Calculated properties

At the r²SCAN level, N on P's site next to a vacancy of P in zinc-blende GaP (F-43m) (charge +1, C1 symmetry, local vibrational mode: the 3rd highest of 3) shows a proportion of the vibrational mode's kinetic energy localised on the nitrogen of the defect of 0.87 and an angle of the mode eigenvector to a ⟨111⟩ axis at the defect's nitrogen atom of 2 °.

At the GGA-PBEsol level, Al diffusion along the fcc Cu Σ3[1-10](112) STGB (remark: the same calculation in r2SCAN missed its lab check) shows an activation energy Q for diffusion parallel to [1-10], incl. any defect formation of 1.36 eV, an activation energy Q for diffusion parallel to [11-1], incl. any defect formation of 1.65 eV, an activation energy in the easiest direction minus the bulk value of -0.62 eV and a Q_gb − Q_v + E_seg (minimum over directions, E_seg < 0 for segregation) of -0.73 eV.

According to r2SCAN+rVV10, one H2 molecule in GeSe2 glass (solute at rest in its lowest-energy site in one amorphous cell, centred 3.24 Å from the nearest atom of the solute-free host, minimum solute–host separation r(H–Se) = 3.01 Å) (remark: a learned potential made the glass) has a highest harmonic normal-mode frequency of the gas species with the glass network fixed of 4310 cm^-1, a guest harm. vib. freq. (2nd highest, glass fixed) of 270 cm^-1, a harmonic vibrational frequency of the guest's 3rd highest mode with the glass atoms frozen of 230 cm^-1, a 4th highest harmonic frequency of the guest (host atoms fixed) of 210 cm^-1, a 5th highest harmonic frequency of the guest (host atoms fixed) of 180 cm^-1 and a 6th highest harmonic frequency of the guest (host atoms fixed) of 150 cm^-1.

According to PBEsol ΔSCF on r2SCAN+rVV10 geometries, a Zr atom (in C8H24N4Zr; bonded to 4 N, and to 2 F of the surface) of reacted Zr(NMe2)4 (split into C4H12F2N2Zr (with F2 from the slab, with no bond to the surface) and 2 × C2H6N (on Si)) on F/Si(100)-(2×1) (1 ML, one F per dimer atom) (areal coverage of 0.85 per square nanometer) (remark: its lab check passed, but had no case like this; its calibration, in a metal, may not carry over; other products may be lower; less sure for a transition metal in a compound) has a Zr 3d5/2 binding energy (referenced to the vacuum level of the adsorbate-free surface, calibrated to one measured line) of 186.37 eV.

At the TASK level, Si substituting for Hf near the a-HfO2/a-In3GaZn2O8 interface (6-coordinated site (all O) in amorphous In3GaZn2O8, 0.2 Å away from interface 1) (remark: one site in one model; a metastable level in HSE06; the glass itself may hold the carrier; involves a charge at which the stack's own anions bond to each other; not converged with the cell's size; the same calculation in HSE06 missed its lab check) shows a +2/+1 CTL referenced to the VBM of amorphous In3GaZn2O8 of 0.44 eV.

According to HSE, Si_i in c-BN (atoms exchanged with reservoirs of the pure elements) (remark: a lower state may be missing; the guest may have taken a host atom's site; not checked against measurements) has an equilibrium charge state for a mid-gap Fermi level of 1 e, a formation energy at the VBM for charge state +4 of 4.46 eV and a formation energy at the VBM for charge state +1 of 10.05 eV.

According to HISS, interstitial H in amorphous In-Ga-Zn oxide (In:Ga:Zn = 1:4:1) (174-atom sample no. 6) (remark: a learned potential made the glass; the activation energy is too high, to judge by measurements) has a long-range migration barrier from the lowest-energy site, charge state +1 of 1.39 eV.

At the rev-vdW-DF2 level, an adsorbed Mg5 cluster on the basal plane of monolayer 1T-PtSe2 (most stable structure located, not reacted with the substrate) (remark: the same calculation in r2SCAN+rVV10 missed its lab check; rests on an intact structure that is metastable against reacting with the surface; a cluster fell apart in this method; the flat form isn't level) shows a −E_form per atom of the adsorbed cluster, relative to isolated adatoms (positive = stable) of 0.11 eV, an E_(N−1) + E_1 − E_N (adsorbed clusters and isolated adatom) of 0.17 eV, an E_form per atom (vs. bulk metal) of 0.45 eV, an E_b = (E_slab + n E_atom − E_cluster/slab)/n of 0.92 eV and a fragmentation energy into adsorbed clusters of 3 and 2 atoms of 0.46 eV.